CsInMoWO8 (space group P3m1, trigonal) | CHGNet 0.3.0 (machine-learned potential) | lowest optical phonon at the zone centre (negative if imaginary) -42.77 cm⁻¹
yttrium indium nitride (YIn2N3) (space group P-3m1, trigonal) | GGA-PBE | lowest optical phonon at the zone centre (negative if imaginary) 93.19 cm⁻¹
Sr2HfTiO6 (space group Pmm2) | SevenNet-0 (machine-learned potential) | lowest optical phonon at the zone centre (negative if imaginary) -146.3 cm⁻¹
gallium aluminum nitride (GaAlN2) (space group R3m, rhombohedral), under +6.75% shear between [11-20] and [1-100] | GGA-PBEsol | lowest optical phonon at the zone centre (negative if imaginary) 172.3 cm⁻¹
InGaPAs (space group P-4m2, tetragonal) | PET-MAD-S 1.6 (machine-learned potential) | lowest optical phonon at the zone centre (negative if imaginary) 51.81 cm⁻¹
β-PbO2 (space group P42/mnm), -3% uniaxial strain along [001] | r2SCAN meta-GGA | lowest optical phonon at the zone centre (negative if imaginary) 35.56 cm⁻¹
Pb3N2P2 (space group Pm, monoclinic) | MACE-MPA-0 (machine-learned potential) (remark: doubtful: it relaxed to a cell whose proportions differ from the given one's by over 8%) | lowest optical phonon at the zone centre (negative if imaginary) -113.7 cm⁻¹
potassium sodium chloride (KNaCl2) (space group P-3m1, trigonal), under biaxial strain of +0.75% in the (0001) plane | GGA-PBE | lowest optical phonon at the zone centre (negative if imaginary) 89.43 cm⁻¹ | mean electronic relative permittivity 2.385
Rb2PbPBr (space group Cmmm, orthorhombic) | PET-OMAD-S (machine-learned potential) | lowest optical phonon at the zone centre (negative if imaginary) 28.55 cm⁻¹
CuAu-ordered Ga2SbAs (space group P-4m2), -0.8% biaxial strain in the (110) plane | DFT-LDA | lowest optical phonon at the zone centre (negative if imaginary) 59.71 cm⁻¹
strontium ruthenium bismuth oxide (Sr2RuBiO6) (space group P4/mmm, tetragonal) | MACE-MPA-0 (machine-learned potential) | lowest optical phonon at the zone centre (negative if imaginary) -133.9 cm⁻¹
InAl3P2As2 (space group Pm, monoclinic), under biaxial strain of +1.6% in the (001) plane | GGA-PBE | lowest optical phonon at the zone centre (negative if imaginary) 54.55 cm⁻¹
Zr3Si3N8 (space group P-6, hexagonal), same cell size and shape as Ge3Si3N8 | GGA-PBEsol | lowest optical phonon at the zone centre (negative if imaginary) -442.7 cm⁻¹
zinc-blende ZnS (space group F-43m, cubic), under biaxial strain of -1.2% in the (001) plane | Stillinger-Weber (force field) | lowest optical phonon at the zone centre (negative if imaginary) 475.0 cm⁻¹
thorium platinum silicide (ThPt2Si2) (space group I4/mmm, tetragonal), under biaxial strain of -1.2% in the (100) plane | PET-MAD-S 1.6 (machine-learned potential) | lowest optical phonon at the zone centre (negative if imaginary) 47.98 cm⁻¹
indium thallium carbide (InTl3C3) (space group P-6m2, hexagonal) | PET-MAD-S 1.6 (machine-learned potential) | lowest optical phonon at the zone centre (negative if imaginary) 36.40 cm⁻¹
Ge3C (space group P3m1, trigonal) | GFN1-xTB (tight binding) | lowest optical phonon at the zone centre (negative if imaginary) 42.28 cm⁻¹
2H-CuAlO2 (space group P63/mmc, hexagonal), uniaxially strained by -4.5% along [0001] | rigid-ion Morse (force field) | lowest optical phonon at the zone centre (negative if imaginary) -160.9 cm⁻¹
lead titanium manganese oxide (Pb2TiMnO6) (space group P4/mmm, tetragonal) | PET-OMat-S (machine-learned potential) | lowest optical phonon at the zone centre (negative if imaginary) -158.3 cm⁻¹
Al4PAs3 (space group P-4m2, tetragonal) | GGA-PBEsol | lowest optical phonon at the zone centre (negative if imaginary) 81.26 cm⁻¹ | mean electronic relative permittivity 9.226 | long-wavelength refractive index (mean over directions) 3.038
titanium sulfide (TiS2) (space group P-3m1, trigonal), ε = +2.4% along [1-100], all other strain components zero | DFT-LDA | lowest optical phonon at the zone centre (negative if imaginary) 183.6 cm⁻¹
lead tin phosphide (PbSnP2) (space group R3m, rhombohedral) | DFT-LDA | lowest optical phonon at the zone centre (negative if imaginary) 37.42 cm⁻¹
hafnium tin sulfide (HfSnS4) (space group P2/m, monoclinic) | r2SCAN+rVV10 | lowest optical phonon at the zone centre (negative if imaginary) 47.91 cm⁻¹
Si (space group Ia-3, cubic) | r2SCAN meta-GGA | lowest optical phonon at the zone centre (negative if imaginary) 174.2 cm⁻¹